Computed values

[HSE06 on r2SCAN geometries] amorphous In-Ga oxide (In:Ga = 1:5), Ga atom (bonded to 4 O; 3.12 Å from the defect) at an O vacancy (charge +2; the missing O was bonded to 4 Ga; nearest metals Ga at 2.2 Å, Ga at 2.3 Å, Ga at 3.1 Å, Ga at 3.1 Å and Ga at 3.1 Å) (remark: such values missed their lab check; a learned potential made the glass; includes a lasting rearrangement of the glass): ⁷¹Ga QCC (C_Q) = 22.6 MHz